| Formula | Case | Functional | Remark | Smallest-magnitude principal value of the ²⁷Al hyperfine tensor [MHz] | Aluminum-27 A-tensor principal value ranked second by magnitude [MHz] | ²⁷Al principal hyperfine constant Aii (largest in magnitude) [MHz] |
|---|---|---|---|---|---|---|
| wurtzite aluminum nitride | Ti on the Al site, charge 0, spin 1/2, about Cs symmetry, nucleus: Al with 4 N at 1.87 to 1.90 Å, 3.13 Å from the atom with the most spin, mean of 2 alike | hybrid DFT (HSE06) | the isotropic part lacks core polarization | 9.29 | 9.68 | 12.4 |
| α-aluminum oxide | pair made of Zn on the Al site and Y on the Al site, charge +2, spin 3/2, about C1 symmetry, nucleus: Al with 6 O at 1.83 to 2.00 Å, 1.91 Å from the atom with the most spin | hybrid DFT (HSE06) | the ground state is unsure; the isotropic part lacks core polarization | -7.57 | -8.51 | -8.93 |